DFT results

Within SevenNet-l3i5 (machine-learned potential), Zn substituting for Fe in FePdNi2N in P4/mmm (1 in 6) is found to have a substitution energy of -0.21 eV.

Within HSE06, P_O (site 1 of 3) in a sheet of As1 O2 (1/16 substitution) (remark: doubtful: it includes the strain energy of another functional's geometry) is found to have a substitution energy of 3.50 eV.

S_N (next to 6 Ti) in tetragonal Hf1 N3 Ti2 in P4/nmm, No. 129 (1/24 substitution) was studied in OFR2 (remark: doubtful: it includes the strain energy of another functional's geometry), where its substitution energy equals 2.33 eV.

Cd_Cu in tetragonal Ag2 Cu1 Ta1 Te4 in P-42m, No. 111 (1/4 substitution) was studied in PBEsol, where its substitution energy equals 1.06 eV.

Within HSE06, O_N in tetragonal N1 Sc2 Sn1 Ti1 in P4/mmm, No. 123 (1/6 substitution) is found to have a substitution energy of -1.53 eV.

Sb_Cd in hawleyite (CdS) (1/16 substitution) was studied in PET-OMAD-S (machine-learned potential), where its substitution energy equals 2.14 eV.

Re_Ta in wolframite-type InTaO4 (1/4 substitution) was studied in MS-B86bl (remark: doubtful: it includes the strain energy of another functional's geometry), where its substitution energy equals 6.13 eV.

As_P (site 3 of 3) in monoclinic In7 N1 P6 in Cm, No. 8 (1/12 substitution) was studied in r2SCAN, where its substitution energy equals 0.02 eV.

Within r2SCAN, As substituting for Ru in Ca2Ru2O7 in I41/amd (1 in 8) is found to have a substitution energy of -0.69 eV.

Within r2SCAN, Ba_Ca in orthorhombic Ca1 O4 Tl2 in Cmcm, No. 63 (1/6 substitution) is found to have a substitution energy of 0.90 eV.

Within rVV10, Bi_Se (site 1 of 2) in 3R-NbSe2 (1/32 substitution) is found to have a substitution energy of 1.56 eV.

Within LDA, Sb_Ir in tetragonal Br5 Cl1 Cs2 Ir1 in I4mm, No. 107 (1/4 substitution) (remark: doubtful: it includes the strain energy of another functional's geometry) is found to have a substitution energy of -1.27 eV.

Within PET-OMat-S (machine-learned potential), I_Te (site 1 of 3) in trigonal Mo2 S5 Te3 V2 in P3m1, No. 156 (1/9 substitution) (remark: doubtful: it includes the strain energy of another functional's geometry) is found to have a substitution energy of 0.70 eV.

Within r2SCAN, La_Y (next to 3 Ca, 12 Mg and 1 Y) in trigonal Ca1 Mg8 Y3 in P3m1, No. 156 (1/9 substitution) is found to have a substitution energy of -0.08 eV.

Au substituting for Pt in SrPtGa3 in I4mm (1 in 5) was studied in HSE06, where its substitution energy equals 0.94 eV.

Within HSE06, Ge_Si in tetragonal SiS2 in I-42d, No. 122 (1/16 substitution) is found to have a substitution energy of 0.98 eV.